Computed values

Within r2SCAN+rVV10, delafossite YCuO2 in R-3m is found to have a ρ of 5.05 g/cm^3, a decomposition energy ΔE_d (compound minus competing phases) of 39 meV per atom and an E_coh of 6.16 eV atom⁻¹.
Mg2Ni5CuB in I4mm was studied in r2SCAN meta-GGA, where its ρ equals 6.78 g/cm^3, its decomposition energy ΔE_d (compound minus competing phases) equals 7 meV per atom, its E_coh equals 4.31 eV atom⁻¹ and its DOS at E_F equals 0.13 per eV per atom.
Within r2SCAN+rVV10, Pt2Cd3 in P-3m1 is found to have a ρ of 12.39 g/cm^3, a decomposition energy ΔE_d (compound minus competing phases) of 54 meV per atom, an E_coh of 3.56 eV atom⁻¹ and a DOS at E_F of 0.35 per eV per atom.
Cs3LuAs2 in Ibam was studied in r2SCAN meta-GGA, where its ρ equals 4.71 g/cm^3, its decomposition energy ΔE_d (compound minus competing phases) equals -20 meV per atom and its E_coh equals 2.88 eV atom⁻¹.
Within r2SCAN+rVV10, HfNF in Fmmm is found to have a ρ of 8.85 g/cm^3, a decomposition energy ΔE_d (compound minus competing phases) of 15 meV per atom and an E_coh of 7.01 eV atom⁻¹.
Sr2Mo2Ni12Ga3 in R3m was studied in r2SCAN meta-GGA, where its ρ equals 8.12 g/cm^3, its E_coh equals 4.30 eV atom⁻¹ and its DOS at E_F equals 0.87 per eV per atom.
ordered Ga1.5Al0.5O3 in Pna21 was studied in r2SCAN meta-GGA, where its ρ equals 5.59 g/cm^3, its decomposition energy ΔE_d (compound minus competing phases) equals 16 meV per atom and its E_coh equals 5.26 eV atom⁻¹.
Within r2SCAN meta-GGA, rhombohedral lanthanum gallate in R-3c (no spin) is found to have a ρ of 7.23 g/cm^3 and an E_coh of 6.02 eV atom⁻¹. Measurements on LaGaO3 (perovskite, Pnma) find a density of 7.208 g/cm³ (from unit-cell volume).
monoclinic gallium oxide was studied in r2SCAN+rVV10, where its ρ equals 5.98 g/cm^3, its decomposition energy ΔE_d (compound minus competing phases) equals -367 meV per atom and its E_coh equals 5.07 eV atom⁻¹. Experimentally, Ga2O3 (C2/m) has a density of 5.88 g/cm³ (β, X-ray density) and a cohesive energy of 4.94 eV per atom (heats of formation).
Lu2AsI2 in R-3m was studied in optB86b-vdW, where its ρ equals 7.63 g/cm^3, its decomposition energy ΔE_d (compound minus competing phases) equals -77 meV per atom and its DOS at E_F equals 0.27 per eV per atom.
Within DFT (PBEsol), Th3Pd4Cu4 in Immm is found to have a ρ of 11.29 g/cm^3 and a DOS at E_F of 0.56 per eV per atom.
Within r2SCAN+rVV10, KLi5O3 in P4/nmm is found to have a ρ of 2.35 g/cm^3, a decomposition energy ΔE_d (compound minus competing phases) of 20 meV per atom and an E_coh of 3.81 eV atom⁻¹.
Within r2SCAN+rVV10, Ba3PtO in Cmcm is found to have a ρ of 7.20 g/cm^3, a decomposition energy ΔE_d (compound minus competing phases) of 133 meV per atom, an E_coh of 4.53 eV atom⁻¹ and a DOS at E_F of 0.62 per eV per atom.
Cs2PbF6 in P-3m1 was studied in r2SCAN meta-GGA, where its ρ equals 5.44 g/cm^3, its decomposition energy ΔE_d (compound minus competing phases) equals -65 meV per atom and its E_coh equals 3.71 eV atom⁻¹.
Within optB86b-vdW, ThTeSe4 in Cmc21 is found to have a ρ of 5.88 g/cm^3.
Within r2SCAN+rVV10, CsPdBr3 in P21/c is found to have a ρ of 4.74 g/cm^3, a decomposition energy ΔE_d (compound minus competing phases) of 54 meV per atom and an E_coh of 3.00 eV atom⁻¹.
AlHF2 in P-1 was studied in r2SCAN+rVV10, where its ρ equals 2.78 g/cm^3, its decomposition energy ΔE_d (compound minus competing phases) equals 31 meV per atom and its E_coh equals 4.56 eV atom⁻¹.
K2CdP2O7 in P-421m was studied in r2SCAN meta-GGA, where its ρ equals 3.17 g/cm^3, its decomposition energy ΔE_d (compound minus competing phases) equals 19 meV per atom and its E_coh equals 4.77 eV atom⁻¹.
Ca2Pt in Fm-3m was studied in DFT (PBE), where its ρ equals 5.35 g/cm^3, its E_coh equals 3.87 eV atom⁻¹ and its DOS at E_F equals 0.28 per eV per atom.
Within DFT (PBE), K2Li5Pt10 in Amm2 is found to have a ρ of 10.71 g/cm^3, a decomposition energy ΔE_d (compound minus competing phases) of -49 meV per atom, an E_coh of 4.32 eV atom⁻¹ and a DOS at E_F of 0.29 per eV per atom.
Ni2Pu3B2N3 in I4/mmm was studied in r2SCAN meta-GGA, where its ρ equals 12.22 g/cm^3, its decomposition energy ΔE_d (compound minus competing phases) equals -4 meV per atom, its E_coh equals 5.72 eV atom⁻¹ and its DOS at E_F equals 0.46 per eV per atom.
Within r2SCAN+rVV10, Yb4Sb2O in I4/mmm is found to have a ρ of 9.34 g/cm^3, a decomposition energy ΔE_d (compound minus competing phases) of -41 meV per atom, an E_coh of 4.32 eV atom⁻¹ and a DOS at E_F of 0.13 per eV per atom.
Within r2SCAN meta-GGA, Ni4HgB4 in Pmmn is found to have a ρ of 9.32 g/cm^3, an E_coh of 5.00 eV atom⁻¹ and a DOS at E_F of 0.301 per eV per atom.
OsZn2H6 in P21/c was studied in r2SCAN meta-GGA, where its ρ equals 6.95 g/cm^3 and its E_coh equals 2.82 eV atom⁻¹.